Calculations on Ni1 W1 (R3̄m, no. 166) with PBEsol yield a volume of 13.3 Å³ per atom.

Calculations on Al2 Ga1 In1 O6 (Cm, no. 8) with PBEsol yield a lattice constant a of 12.32 Å, a lattice constant b of 3.069 Å, a lattice constant c of 5.894 Å, a density of 5.123 g/cm³, a mean distance to the nearest neighbour of 1.850 Å and a β of the conventional cell of 103.3 °.

With LDA, we obtain for N3 Sc2 Y1 (Immm, no. 71) (remark: without LO-TO splitting) a highest zone-center phonon of 560 cm⁻¹.

With r²SCAN, we obtain for NaCl-type SnAs (P = 3 GPa) a calculated band gap of 0.00 eV.